Simulation summary

Co3PdSi4 (R3, #146); GFN1-xTB (tight binding) (remark: without LO-TO splitting); top optical phonon: 380 cm⁻¹
CaCuAlSb2 (P3m1), +1.5% biaxial strain in the (0001) plane, other dimensions held; AM05; density of states within about 0.2 eV of the Fermi level: 0.096 states/eV per atom
MoCu5 (R-3c), -1.5% biaxial strain in the (0001) plane; LDA; density of states within about 0.4 eV of the Fermi level: 0.740 states/eV per atom; energy relative to the unstrained cell: 6.368 meV/atom; mean in-plane stress, positive in tension: -5.868 GPa
Ga2S2Te (I4_1md, #109), +0.8% biaxial strain in the (001) plane; PET-OMat-S+D3(BJ) (machine-learned potential); volume: 25.3 Å³ per atom